ScZrP (P-62m) | DFT (r2SCAN) | λ at the reflectance dip 420 nm | reflectivity at the bottom of the spectral dip 36 %
PrRuSi2 (P2_1/m) | DFT (r2SCAN) | λ at the reflectance dip 460 nm | reflectivity at the bottom of the spectral dip 41 %
NbWMoCr (F-43m) | DFT (r2SCAN) | λ at the reflectance dip 580 nm | reflectivity at the bottom of the spectral dip 55 %
Ba2TaNb4O9 (P4/mmm) | DFT (r2SCAN) | λ at the reflectance dip 480 nm | reflectivity at the bottom of the spectral dip 21 %